Computed values

- amorphous InGaZnO₄ quenched at 3 K/ps, O atom (neighbours Ga at 1.81 Å (which has 3 O), Zn at 1.89 Å (4 O), In at 2.16 Å (6 O); 2.97 Å from the defect) at an O vacancy (charge +1; the missing O was bonded to 1 In, 1 Ga and 2 Zn; nearest metals Ga at 1.8 Å, Zn at 2.1 Å, Zn at 2.5 Å, In at 2.6 Å and Ga at 3.5 Å): r2SCAN (remark: not checked against measurements; a learned potential made the glass; it may ionize in a larger cell; this form is never the stable one in HSE06) contact hyperfine parameter for O-17 -43.8 MHz, smallest-magnitude principal value of the ¹⁷O hyperfine tensor -34.7 MHz, ¹⁷O hyperfine tensor eigenvalue of second-largest magnitude -35.3 MHz, ¹⁷O hyperfine principal value (largest in magnitude) -61.2 MHz